Task: estimate the PBEsol result for the band of the symmetric Ru-C stretch of CH3 bonded to three Ru (one mode per cell) at the reacting site before the step Me* → CH2* + H* (earlier: Me is adsorbed alone) on bare Ru(0001) (1.0 nm² cell) (remark: such values missed their lab check in r2SCAN+rVV10).
Answer: harmonic frequency ω 418 cm^-1

Task: estimate the PBEsol result for the band of the O-H stretch of weakly hydrogen-bonded OH bonded to Si (one mode per cell) at the reacting site after the step O-Ru(C5H5)(CO)2* + H2O → O-Ru(OH)(CO)2* + CpH (earlier: RuCpEt(CO)2 binds at O-H and loses Et as C2H6) on α-cristobalite SiO₂(101) with a single-silanol density of 4.9 nm⁻² (lateral cell size 1.6 nm²) (remark: such values missed their lab check in r2SCAN+rVV10; the product may have lower forms).
Answer: harmonic frequency ω 3538 cm^-1